ordered Zr0.5Ti0.5V5 (C2/m)
functional: PBEsol
remark: doubtful: the cell and its end members may not have kept one structure
ΔH_mix relative to TiV5 (Cmmm) and ZrV5 (Cmmm): 4.151 meV/atom